{"compound": "V3SBr4Cl3", "space_group": "Cm", "method": "r2SCAN+U+rVV10", "theoretical layer band gap [eV]": 1.31}
{"compound": "CrSbO2F6", "space_group": "P-1", "method": "HSE06", "theoretical layer band gap [eV]": 2.85}
{"compound": "SnGeSe2", "space_group": "Pmc21", "method": "HSE06", "theoretical layer band gap [eV]": 1.60}
{"compound": "CuAuBr4", "space_group": "C2/c", "method": "HSE06", "theoretical layer band gap [eV]": 1.12}
{"compound": "ZrSbSe4", "space_group": "C2/m", "method": "r2SCAN+rVV10", "theoretical layer band gap [eV]": 0.00}
{"compound": "C9H4ClErN2O8", "space_group": "P-1", "method": "r2SCAN+rVV10", "remark": "4f levels left out", "theoretical layer band gap [eV]": 3.64}
{"compound": "InPdSrBa", "space_group": "R3m", "method": "r2SCAN+rVV10", "theoretical layer band gap [eV]": 0.00}
{"compound": "TiPtTe2", "space_group": "P2_1/c", "method": "HSE06", "theoretical layer band gap [eV]": 0.89}
{"compound": "ErCl3", "space_group": "C2/m", "method": "HSE06", "remark": "4f levels left out", "theoretical layer band gap [eV]": 6.60}
{"compound": "CaGe3Br8", "space_group": "R-3m", "method": "HSE06", "theoretical layer band gap [eV]": 3.39}
{"compound": "BiCmI6", "space_group": "C2", "method": "HSE06", "theoretical layer band gap [eV]": 3.82}
{"compound": "LaAt3", "space_group": "Cmcm", "method": "HSE06", "theoretical layer band gap [eV]": 2.58}